- SOBr₂ (space group P2₁/m, #11): HSE06+D3(BJ) (remark: doubtful) directional harmonic mean hole mass ⟨1/mh*⟩⁻¹ 3.704 mₑ